DFT results

LaFe$_{2}$Ga (P6$_{3}$/mmc), cell parameters taken from LaFe$_{2}$Si | DFT (r2SCAN) | bulk modulus: 99 GPa
BaInO$_{3}$ (Pm$\bar{3}$m) | DFT (LDA) | bulk modulus: 127 GPa
silver hydrogen fluoride (P6$_{3}$/mmc) | DFT (r2SCAN) | bulk modulus: 45 GPa
YFeC$_{2}$ (P4/nmm) | PET-OMat-S (machine-learned potential) | bulk modulus: 167 GPa
Al$_{6}$P$_{4}$SbAs (C222) | PET-OMAD-S (machine-learned potential) | bulk modulus: 73 GPa
IrPb (Cmcm) | PET-OMAD-S (machine-learned potential) | bulk modulus: 137 GPa
COSe (R3m) | PBEsol+D3(BJ) | bulk modulus: 11 GPa
ZrTl6 (Fm-3m), on the lattice of ZrIn6 | PET-MAD-S 1.6 (machine-learned potential) | bulk modulus: 69 GPa